DFT results

Ba6 O8 Sn1 [Fm-3m] | DFT-HSE06 | formation enthalpy: -2.47 eV atom⁻¹
Cd2 S3 Sn1 [P-3m1] | revTPSS (remark: doubtful: it includes the strain energy of another functional's geometry) | formation enthalpy: -0.51 eV atom⁻¹
Ti4NiGaN2 [P-6m2] | BEEF-vdW | formation enthalpy: -1.05 eV atom⁻¹
Mg2 O7 Sr1 Ti2 [P1] | SevenNet-0 (machine-learned potential) | formation enthalpy: -2.96 eV atom⁻¹
Cs1 I3 Ti1 [P63/mmc] | MACE-MPA-0 (machine-learned potential) | formation enthalpy: -1.20 eV atom⁻¹
Co3 Cu3 Pt1 [Imm2] | DFT-PBEsol | formation enthalpy: 0.10 eV atom⁻¹
Bi1 Ga1 H1 Rb1 [P3m1] | DFT-HSE06 | formation enthalpy: -0.30 eV atom⁻¹
Ga3 Mn2 Ni1 [P4/mmm] | LAK (remark: doubtful: it includes the strain energy of another functional's geometry) | formation enthalpy: -0.13 eV atom⁻¹
WCo3 [P-6m2] | DFT-HSE06 (remark: doubtful: it relaxed to a cell whose proportions differ from the given one's by over 8%) | formation enthalpy: 0.26 eV atom⁻¹
Pd3 Rh3 Sc1 Y5 [Imm2] | DFT-PBEsol | formation enthalpy: -0.84 eV atom⁻¹
Ti2N2Se [P-3m1] | TM | formation enthalpy: -1.37 eV atom⁻¹
Al1 Cl2 H19 N2 Si8 [P21] | rVV10 | formation enthalpy: -0.24 eV atom⁻¹